Simulation summary

formula  space group  functional  remark  result
Ca3MgCdAl  I4/mmm, tetragonal  PET-MAD-S 1.6 (machine-learned potential)  -  Voigt–Reuss–Hill shear modulus 18.58 GPa; Young's modulus E in the Hill approximation 46.38 GPa; highest Γ-point phonon frequency of the simulation cell 221.3 cm^-1; excess enthalpy over a mechanical mixture of P4/mmm Ca3Mg2Al and P4/mmm Ca3Cd2Al 5.393 meV per atom; isotropic Poisson ratio (VRH) 0.248; polycrystalline longitudinal sound velocity 4.449 km s⁻¹
Cd2ZnSeTe2  P3m1, trigonal  Stillinger-Weber (force field)  -  Voigt–Reuss–Hill shear modulus 24.06 GPa; Young's modulus E in the Hill approximation 62.28 GPa; elastic stiffness coefficient c11 83.47 GPa; elastic stiffness coefficient c12 33.92 GPa; elastic stiffness coefficient c13 32.18 GPa; elastic stiffness coefficient c33 90.48 GPa
Y2SiGeO7  P2_1/m, monoclinic  MACE-MPA-0 (machine-learned potential)  -  Voigt–Reuss–Hill shear modulus 53.47 GPa; Young's modulus E in the Hill approximation 136.8 GPa; highest Γ-point phonon frequency of the simulation cell 959.0 cm^-1; excess enthalpy over a mechanical mixture of P21/m Y2Si2O7 and P21/m Y2Ge2O7 -0.058 meV per atom; isotropic Poisson ratio (VRH) 0.279; polycrystalline longitudinal sound velocity 6.384 km s⁻¹
LiBaTlSb2  I-4m2, tetragonal  PET-OMat-S (machine-learned potential)  -  Voigt–Reuss–Hill shear modulus 7.41 GPa; Young's modulus E in the Hill approximation 20.50 GPa; elastic stiffness coefficient c11 40.91 GPa; elastic stiffness coefficient c12 18.30 GPa; elastic stiffness coefficient c13 22.45 GPa; elastic stiffness coefficient c33 58.30 GPa
ZrTaNb2Ge2  P4mm, tetragonal  PET-OMat-S (machine-learned potential)  -  Voigt–Reuss–Hill shear modulus 51.62 GPa; Young's modulus E in the Hill approximation 140.0 GPa; elastic stiffness coefficient c11 205.3 GPa; elastic stiffness coefficient c12 193.0 GPa; elastic stiffness coefficient c13 83.55 GPa; elastic stiffness coefficient c33 327.8 GPa
Ag2GaBSSe3  P1, triclinic  PET-OMat-S (machine-learned potential)  -  Voigt–Reuss–Hill shear modulus 18.42 GPa; Young's modulus E in the Hill approximation 50.00 GPa; highest Γ-point phonon frequency of the simulation cell 591.3 cm^-1; excess enthalpy over a mechanical mixture of C2 Ag2B2SSe3 and C2 Ag2Ga2SSe3 -0.365 meV per atom; isotropic Poisson ratio (VRH) 0.357; polycrystalline longitudinal sound velocity 3.917 km s⁻¹
Li2CdSiSeTe3  Cm, monoclinic  DFT (PBEsol)  -  Voigt–Reuss–Hill shear modulus 11.66 GPa; Young's modulus E in the Hill approximation 31.11 GPa; isotropic Poisson ratio (VRH) 0.334; polycrystalline longitudinal sound velocity 3.193 km s⁻¹; polycrystalline transverse sound velocity 1.595 km s⁻¹
In2SSe2  Cm, monoclinic  DFT (PBEsol)  -  Voigt–Reuss–Hill shear modulus 12.57 GPa; Young's modulus E in the Hill approximation 32.22 GPa; isotropic Poisson ratio (VRH) 0.281; polycrystalline longitudinal sound velocity 2.854 km s⁻¹; polycrystalline transverse sound velocity 1.575 km s⁻¹; elastic Debye temperature θD 173.1 K
Pt3In2Cu  P-3m1, trigonal  PET-OMAD-S (machine-learned potential)  -  Voigt–Reuss–Hill shear modulus 36.87 GPa; Young's modulus E in the Hill approximation 102.8 GPa; elastic stiffness coefficient c11 183.8 GPa; elastic stiffness coefficient c12 131.3 GPa; elastic stiffness coefficient c13 145.7 GPa; elastic stiffness coefficient c33 284.2 GPa
ZrSn3SSe7  P3m1, trigonal  PET-OMat-S+D3(BJ) (machine-learned potential)  -  Voigt–Reuss–Hill shear modulus 19.78 GPa; Young's modulus E in the Hill approximation 50.17 GPa; elastic stiffness coefficient c11 108.2 GPa; elastic stiffness coefficient c12 34.29 GPa; elastic stiffness coefficient c13 14.83 GPa; elastic stiffness coefficient c33 35.45 GPa
B3N2P  I-4m2, tetragonal  vdW-DF3-opt1  -  Voigt–Reuss–Hill shear modulus 250.7 GPa; Young's modulus E in the Hill approximation 572.6 GPa; elastic stiffness coefficient c11 600.8 GPa; elastic stiffness coefficient c12 48.98 GPa; elastic stiffness coefficient c13 136.0 GPa
RuAl2  I4/mmm, tetragonal  r2SCAN meta-GGA  -  Voigt–Reuss–Hill shear modulus 137.4 GPa; Young's modulus E in the Hill approximation 330.5 GPa; elastic stiffness coefficient c11 325.1 GPa; elastic stiffness coefficient c12 117.4 GPa; elastic stiffness coefficient c13 119.3 GPa; elastic stiffness coefficient c33 302.7 GPa
Ag2Ga2SeTe3  C2, monoclinic  DFT (PBEsol)  -  Voigt–Reuss–Hill shear modulus 18.18 GPa; Young's modulus E in the Hill approximation 48.78 GPa; highest Γ-point phonon frequency of the simulation cell 219.2 cm^-1; isotropic Poisson ratio (VRH) 0.342; polycrystalline longitudinal sound velocity 3.556 km s⁻¹; polycrystalline transverse sound velocity 1.744 km s⁻¹
FeCo2PtN  P4/mmm, tetragonal  SevenNet-0 (machine-learned potential)  -  Voigt–Reuss–Hill shear modulus 72.13 GPa; Young's modulus E in the Hill approximation 192.0 GPa; elastic stiffness coefficient c11 365.8 GPa; elastic stiffness coefficient c12 117.6 GPa; elastic stiffness coefficient c13 127.3 GPa; elastic stiffness coefficient c33 251.3 GPa
LaYRu2Ge2Si4  Amm2, orthorhombic  PET-OMat-S (machine-learned potential)  -  Voigt–Reuss–Hill shear modulus 46.44 GPa; Young's modulus E in the Hill approximation 121.7 GPa; highest Γ-point phonon frequency of the simulation cell 422.1 cm^-1; excess enthalpy over a mechanical mixture of I4mm LaRuGeSi2 and I4mm YRuGeSi2 5.429 meV per atom; isotropic Poisson ratio (VRH) 0.311; polycrystalline longitudinal sound velocity 5.224 km s⁻¹
BaLaZn2Sn2  P-3m1, trigonal  PET-OMat-S (machine-learned potential)  -  Voigt–Reuss–Hill shear modulus 27.25 GPa; Young's modulus E in the Hill approximation 67.16 GPa; elastic stiffness coefficient c11 93.87 GPa; elastic stiffness coefficient c12 16.53 GPa; elastic stiffness coefficient c13 28.97 GPa; elastic stiffness coefficient c33 50.03 GPa
K3Tl2InO6  C2/m  DFT (PBEsol)  -  Voigt–Reuss–Hill shear modulus 39.56 GPa; Young's modulus E in the Hill approximation 102.9 GPa; isotropic Poisson ratio (VRH) 0.301; polycrystalline longitudinal sound velocity 4.545 km s⁻¹; polycrystalline transverse sound velocity 2.426 km s⁻¹
Mg2Zr2Hg  I4/mmm, tetragonal  PET-OMat-S (machine-learned potential)  -  Voigt–Reuss–Hill shear modulus 25.69 GPa; Young's modulus E in the Hill approximation 68.40 GPa; elastic stiffness coefficient c11 79.50 GPa; elastic stiffness coefficient c12 53.81 GPa; elastic stiffness coefficient c13 64.53 GPa; elastic stiffness coefficient c33 92.92 GPa
Hf2WAg  P4/mmm, tetragonal  PET-MAD-S 1.6 (machine-learned potential)  -  Voigt–Reuss–Hill shear modulus 54.92 GPa; Young's modulus E in the Hill approximation 144.2 GPa; elastic stiffness coefficient c11 185.7 GPa; elastic stiffness coefficient c12 121.8 GPa; elastic stiffness coefficient c13 94.90 GPa; elastic stiffness coefficient c33 169.8 GPa
CaLiScIn  F-43m, cubic  PET-OMAD-S (machine-learned potential)  -  Voigt–Reuss–Hill shear modulus 25.63 GPa; Young's modulus E in the Hill approximation 63.55 GPa; elastic stiffness coefficient c11 60.97 GPa; elastic stiffness coefficient c12 30.63 GPa; elastic stiffness coefficient c44 36.41 GPa; isotropic Poisson ratio (VRH) 0.240
Co2RuSi2  I4/mmm, tetragonal  PET-OMat-S (machine-learned potential)  -  Voigt–Reuss–Hill shear modulus 32.38 GPa; Young's modulus E in the Hill approximation 92.09 GPa; elastic stiffness coefficient c11 216.0 GPa; elastic stiffness coefficient c12 191.6 GPa; elastic stiffness coefficient c13 165.9 GPa; elastic stiffness coefficient c33 304.7 GPa
Cs2RbAuC4N4  Cc, monoclinic  DFT (PBEsol)  -  Voigt–Reuss–Hill shear modulus 4.49 GPa; Young's modulus E in the Hill approximation 12.16 GPa; highest Γ-point phonon frequency of the simulation cell 2093 cm^-1; excess enthalpy over a mechanical mixture of R3c Cs3AuC4N4 and R3c Rb3AuC4N4 1.027 meV per atom; isotropic Poisson ratio (VRH) 0.356; polycrystalline longitudinal sound velocity 2.305 km s⁻¹
V5Si  R-3m  HSE06 hybrid DFT  -  Voigt–Reuss–Hill shear modulus 71.28 GPa; Young's modulus E in the Hill approximation 191.6 GPa; isotropic Poisson ratio (VRH) 0.344; polycrystalline longitudinal sound velocity 7.063 km s⁻¹; polycrystalline transverse sound velocity 3.445 km s⁻¹; elastic Debye temperature θD 489.6 K
K2LiSb  F-43m, cubic  MACE-MPA-0+D3(BJ) (machine-learned potential)  doubtful: the cell is unstable against strain in DFT  Voigt–Reuss–Hill shear modulus 8.85 GPa; Young's modulus E in the Hill approximation 23.78 GPa; elastic stiffness coefficient c11 41.10 GPa; elastic stiffness coefficient c12 17.24 GPa; elastic stiffness coefficient c44 7.24 GPa; isotropic Poisson ratio (VRH) 0.343
AlAsO4 (aluminium arsenate)  Cmcm, orthorhombic  SevenNet-l3i5 (machine-learned potential)  -  Voigt–Reuss–Hill shear modulus 66.77 GPa; Young's modulus E in the Hill approximation 162.5 GPa; isotropic Poisson ratio (VRH) 0.217; polycrystalline longitudinal sound velocity 6.630 km s⁻¹; polycrystalline transverse sound velocity 3.985 km s⁻¹; elastic Debye temperature θD 591.5 K
CaScCu2Sn2  P-3m1  MACE-MPA-0 (machine-learned potential)  -  Voigt–Reuss–Hill shear modulus 34.22 GPa; Young's modulus E in the Hill approximation 85.49 GPa; elastic stiffness coefficient c11 137.9 GPa; elastic stiffness coefficient c12 40.10 GPa; elastic stiffness coefficient c13 32.48 GPa; elastic stiffness coefficient c33 63.65 GPa
In3GaPSb3  Pm, monoclinic  SOGGA  -  Voigt–Reuss–Hill shear modulus 22.06 GPa; Young's modulus E in the Hill approximation 57.72 GPa; isotropic Poisson ratio (VRH) 0.308; empirically predicted hardness HV 3.331 GPa; polycrystalline longitudinal sound velocity 3.786 km s⁻¹; polycrystalline transverse sound velocity 1.994 km s⁻¹
Re3Si4  I4/mmm, tetragonal  PET-OMat-S (machine-learned potential)  -  Voigt–Reuss–Hill shear modulus 112.5 GPa; Young's modulus E in the Hill approximation 292.7 GPa; elastic stiffness coefficient c11 419.3 GPa; elastic stiffness coefficient c12 157.4 GPa; elastic stiffness coefficient c13 146.6 GPa; elastic stiffness coefficient c33 469.2 GPa
CdZn3O4  P-4m2, tetragonal  DFT (PBEsol)  -  Voigt–Reuss–Hill shear modulus 30.80 GPa; Young's modulus E in the Hill approximation 85.82 GPa; elastic stiffness coefficient c11 192.4 GPa; elastic stiffness coefficient c12 82.02 GPa; elastic stiffness coefficient c13 124.2 GPa
RhNi3Zn4  P4/mmm, tetragonal  PET-OMat-S (machine-learned potential)  -  Voigt–Reuss–Hill shear modulus 54.39 GPa; Young's modulus E in the Hill approximation 146.0 GPa; elastic stiffness coefficient c11 263.9 GPa; elastic stiffness coefficient c12 57.15 GPa; elastic stiffness coefficient c13 140.3 GPa; elastic stiffness coefficient c33 184.4 GPa
Pb5S2Se3  I4/mmm  DFT (PBEsol)  -  Voigt–Reuss–Hill shear modulus 31.04 GPa; Young's modulus E in the Hill approximation 78.59 GPa; elastic stiffness coefficient c11 95.62 GPa; elastic stiffness coefficient c12 58.70 GPa; elastic stiffness coefficient c13 13.25 GPa
HgCd2SSe2  P3m1, trigonal  PET-MAD-S 1.6 (machine-learned potential)  -  Voigt–Reuss–Hill shear modulus 14.18 GPa; Young's modulus E in the Hill approximation 38.94 GPa; elastic stiffness coefficient c11 74.40 GPa; elastic stiffness coefficient c12 40.98 GPa; elastic stiffness coefficient c13 37.11 GPa; elastic stiffness coefficient c33 80.47 GPa